DFT results

compound & symmetry & case & method & remark & result \\
\hline
diamond cubic Si & Fd-3m & interstitial F next to interstitial O, charge -1, Cs symmetry, local vibrational mode: the highest of 2, an asymmetric Si-O-Si stretch & r²SCAN & - & fractional contribution of the defect's oxygen atom to the kinetic energy of the mode 0.77; squared amplitude of the normalised mass-weighted eigenvector on a Si atom 1.65 Å from the defect O, larger of 2 such values 0.12; lower of the kinetic energy distribution (KED) fractions for the 2 silicon atoms 1.65 Å from the defect's oxygen 0.11; angle between ⟨111⟩ and the displacement of the defect O atom 7 ° \\
NH2 adsorbed on the clean β-Mo2N(001) surface & - & adsorbed as the whole molecule, 0.69 per square nanometre & rev-vdW-DF2 & the same calculation in r2SCAN+rVV10 missed its lab check; the surface is metastable, as it has a lower form & ΔE_ads (negative means binding) -3.56 eV \\
gas-phase reaction HfCl4 + HOSiH2OSiH2OH → Hf(OSiH2OSiH2OH)Cl3 + HCl & - & second reactant: a molecular model of a pair of neighbouring silanols; surface modeled: silica & CCSD(T)//ωB97X-D3(BJ) & not checked against measurements; the saddle lies below the separated products; a proton relay through the neighboring OH wasn't searched, and can be far lower; another of the model's groups binds in the highest saddle, which may lie too low; its basis overbinds saddles with such heavy atoms, so the barrier is probably too low & enthalpic barrier at 298 K from infinitely separated reactants along the singlet reaction path -70.3 kJ mol⁻¹ \\
amorphous In2O3 (a-In2O3) & - & O atom (bonded to 3 In; 3.11 Å from the defect) at interstitial H (charge +1; as a hydroxyl; nearest metals In at 2.7 Å, In at 2.8 Å, In at 3.1 Å, In at 3.2 Å and In at 3.2 Å) & LAK on r2SCAN geometries & such values missed their lab check; a learned potential made the glass; includes a lasting rearrangement of the glass & ¹⁷O quadrupolar coupling constant C_Q 3.97 MHz \\
the reaction Pt(acac)2* + H* → Pt(acac)* + Hacac* on Si-terminated PtSi(011) (axes b < a < c) & - & Hacac: acetylacetone (enol), acac: acetylacetonate & optB88-vdW//rev-vdW-DF2 & this method puts whole depositions too far uphill & ΔE of reaction with adsorbates at infinite separation -2.54 eV \\
amorphous In-Ga-Zn-O (In:Ga:Zn = 5:1:3) & - & Zn atom (neighbours O at 1.89, 2.03 and 2.24 Å; nearest metal Zn at 2.93 Å; 1.79 Å from the defect) with the most spin in its sphere at an O vacancy (charge +1; the missing O was bonded to 3 In and 1 Zn; nearest metals Zn at 1.8 Å, In at 2.2 Å, In at 2.3 Å, In at 2.5 Å and In at 3.6 Å) & HSE06 on r2SCAN geometries & not checked against measurements; a learned potential made the glass; it may ionize in a larger cell; the isotropic part lacks core polarization; this form is never the stable one in HSE06 & isotropic value of the ⁶⁷Zn hyperfine A tensor 393 MHz; principal ⁶⁷Zn hyperfine coupling constant of smallest magnitude 384 MHz; principal value of A(⁶⁷Zn) with the second-largest magnitude 386 MHz; zinc-67 principal hyperfine parameter A of largest magnitude 410 MHz \\
the C40 TaSi2(0001) / 6.7 F atoms per nm² / C40 TaSi2(0001) junction & - & listed from the bottom up, close-packed rows parallel & r²SCAN & an idealized interface & mean Bader charge of the interlayer's F atoms -0.89 e; minimum F–Si separation 1.70 Å; minimum F–Ta separation 2.22 Å \\
pristine CoSi2(111) terminated by a complete Si–Co–Si triple layer & - & surface Co atom (bonded to 7 Si, and to Si of the adsorbate; 0.4 Å below the adsorbate-free surface's top heavy atom) beside reacted SiHCl3 (split into Cl2Si (on Co and Si), H (on Si) and Cl (on Co and Si)), adsorbate coverage of 0.91 per nm² & PBEsol ΔSCF on r2SCAN+rVV10 geometries & its lab check passed, but had no case like this; other products may be lower & ΔEB(Co 2p3/2) relative to the substrate line 0.33 eV \\